Simulation summary

* TaRuTe4 (space group Pmn21): r2SCAN+rVV10 orbital-resolved DOS at E_F for Ru 4d (eV⁻¹ per Ru atom) 0.66, orbital-resolved DOS at E_F for Ta 5d (eV⁻¹ per Ta atom) 0.40, orbital-resolved DOS at E_F for Te 5s (eV⁻¹ per Te atom) 0.009, orbital-resolved DOS at E_F for Te 5p (eV⁻¹ per Te atom) 0.38
* SrLa3Pt8 (space group R3m): DFT (r2SCAN) orbital-resolved DOS at E_F for Sr 4d (eV⁻¹ per Sr atom) 0.26, orbital-resolved DOS at E_F for La 5d (eV⁻¹ per La atom) 0.44, orbital-resolved DOS at E_F for La 4f (eV⁻¹ per La atom) 0.072, orbital-resolved DOS at E_F for Pt 5d (eV⁻¹ per Pt atom) 0.32
* intermetallic SrZn3Al2 (space group Cmcm, no. 63): DFT (r2SCAN) orbital-resolved DOS at E_F for Sr 4d (eV⁻¹ per Sr atom) 0.33, orbital-resolved DOS at E_F for Zn 3d (eV⁻¹ per Zn atom) 0.008, orbital-resolved DOS at E_F for Al 3p (eV⁻¹ per Al atom) 0.19
* Y2Rh3Zn (space group P63/mmc): DFT (r2SCAN) orbital-resolved DOS at E_F for Y 4d (eV⁻¹ per Y atom) 0.84, orbital-resolved DOS at E_F for Rh 4d (eV⁻¹ per Rh atom) 0.68, orbital-resolved DOS at E_F for Zn 3d (eV⁻¹ per Zn atom) 0.030
* LaCoRhAs2 (space group P4/nmm): DFT (r2SCAN) orbital-resolved DOS at E_F for La 5d (eV⁻¹ per La atom) 0.47, orbital-resolved DOS at E_F for La 4f (eV⁻¹ per La atom) 0.093, orbital-resolved DOS at E_F for Co 3d (eV⁻¹ per Co atom) 0.81, orbital-resolved DOS at E_F for Rh 4d (eV⁻¹ per Rh atom) 0.40, orbital-resolved DOS at E_F for As 4s (eV⁻¹ per As atom) 0.038, orbital-resolved DOS at E_F for As 4p (eV⁻¹ per As atom) 0.27
* LaPd4As3 (lanthanum palladium arsenide) (space group P4/mmm, no. 123): DFT (r2SCAN) orbital-resolved DOS at E_F for La 5d (eV⁻¹ per La atom) 0.52, orbital-resolved DOS at E_F for La 4f (eV⁻¹ per La atom) 0.090, orbital-resolved DOS at E_F for Pd 4d (eV⁻¹ per Pd atom) 0.38, orbital-resolved DOS at E_F for As 4s (eV⁻¹ per As atom) 0.054, orbital-resolved DOS at E_F for As 4p (eV⁻¹ per As atom) 0.41
* intermetallic LaMg3Cu (space group P2_1/m, no. 11): DFT (r2SCAN) orbital-resolved DOS at E_F for La 5d (eV⁻¹ per La atom) 1.18, orbital-resolved DOS at E_F for La 4f (eV⁻¹ per La atom) 0.10, orbital-resolved DOS at E_F for Cu 3d (eV⁻¹ per Cu atom) 0.071
* intermetallic TiNbNi6 (space group P-6m2, no. 187): DFT (r2SCAN) orbital-resolved DOS at E_F for Ti 3d (eV⁻¹ per Ti atom) 0.54, orbital-resolved DOS at E_F for Nb 4d (eV⁻¹ per Nb atom) 0.73, orbital-resolved DOS at E_F for Ni 3d (eV⁻¹ per Ni atom) 0.39